First-principles data

| Crystal | Space group | Functional | Formation energy [eV/atom] |
|---|---|---|---|
| orthorhombic Zn3CuLa | Cmcm, orthorhombic | r²SCAN+rVV10 | -0.29 |